DFT results

Formula; System; Method; Remark; ²⁷Al Fermi contact coupling A_iso [MHz]; ²⁷Al anisotropic hyperfine constant b (A∥ = a + 2b) [MHz]
wurtzite aluminum nitride; V_Al-H_i pair, charge -1, spin 1/2, about Cs symmetry, nucleus: Al with 4 N at 1.89 to 1.91 Å, 2.8 Å from the atom with the most spin; r2SCAN on HSE06 geometries; the isotropic part lacks core polarization; 3.79; 0.32
corundum (alumina); N_O-V_O pair, charge 0, spin 1/2, about C1 symmetry, nucleus: Al with 5 O at 1.85 to 1.94 Å, with the most spin; PBEsol on HSE06 geometries; the isotropic part lacks core polarization; 222; 15.8